Experimentally, unstrained TaCo3 (α, Cu3Au type, Pm-3m) has a density of 12.25 g/cm³ (X-ray density, metastable phase, X-ray diffraction). According to DFT-r2SCAN, L12 TaCo3 (Pm-3m) (-0.75% biaxial strain in the (001) plane) has a ρ of 12.84 g/cm³, an average nearest-neighbor distance ⟨dNN⟩ of 2.527 Å, a minimum distance from Co to its nearest neighbors of 2.527 Å, a longest center-to-vertex distance in the Co coordination polyhedron of 2.545 Å and a strain along the (001) plane normal of 0.680 %.
According to DFT-r2SCAN, YTa2Rh3 (P4/mmm) has a ρ of 11.95 g/cm³, an average nearest-neighbor distance ⟨dNN⟩ of 2.747 Å, a unit-cell edge length a of 3.195 Å, a unit-cell edge length c of 10.34 Å and a mean distance between the tantalum site and the 8 closest atoms of 2.706 Å.